First-principles data

## In0.125Ga0.875As0.125Sb0.875/In0.4375Al0.5625As0.4375Sb0.5625 heterojunction on a (001) GaSb substrate
HSE06 + SOC results
Ec(In0.4375Al0.5625As0.4375Sb0.5625) - Ec(In0.125Ga0.875As0.125Sb0.875): 0.252 eV
Ev(In0.125Ga0.875As0.125Sb0.875) - Ev(In0.4375Al0.5625As0.4375Sb0.5625): 0.452 eV
calculated band gap Eg of In0.125Ga0.875As0.125Sb0.875: 0.404 eV
calculated band gap Eg of In0.4375Al0.5625As0.4375Sb0.5625: 1.11 eV